crystal  space group  case  method  remark  result
rhombohedral LaBiAl$_2$O$_6$  R32  (0001)-plane biaxial strain: +1%  GGA-PBEsol  -  calculated band gap 2.64 eV
InBN2  I-42d  -  PET-OMAD-S (machine-learned potential)  -  K$_0$ 222 GPa
Hf2TiN3  C2/m  +1.2% uniaxial strain along [001]  GGA-PBE  -  longest Hf–neighbour distance in the first coordination sphere 2.293 Å; mean transverse strain ε$_{trans}$ -0.311 %
ZrTi2O  Cmmm  +1.8% shear strain between [001] and [100]  GGA-PBE  -  calculated band gap 0.00 eV
Mo4S3Se5  Pm  +1% uniaxial strain along [100], other dimensions held  PBE+D3(BJ)  -  nearest-neighbor distance averaged over all atoms 2.456 Å; distance from sulfur to the closest atom in its first coordination shell 2.403 Å; longest S–neighbour distance in the first coordination sphere 2.411 Å
rhombohedral In$_3$GaO$_6$  R32  +2.25% equibiaxial strain in (10-10), other strain components zero  GGA-PBEsol  doubtful  m$_h$* (harmonic average over directions) 1.702 m_e; strain energy 12.93 meV per atom
zinc-blende BP  F-43m  -4.5% biaxial strain in the (111) plane, other dimensions held  GFN1-xTB (tight binding)  -  strain energy 73.18 meV per atom; mean in-plane stress σ$_∥$ (positive = tensile) -24.11 GPa
VOBr  -  sheet, +2% uniaxial strain along a shortest lattice vector  GGA-PBE  -  a-axis lattice constant 3.510 Å; b-axis lattice constant 3.769 Å; nearest-neighbor distance averaged over all atoms 2.148 Å; geometric thickness (center to center of the outermost atoms) 5.414 Å; distance from vanadium to the closest atom in its first coordination shell 1.957 Å; longest V–neighbour distance in the first coordination sphere 2.150 Å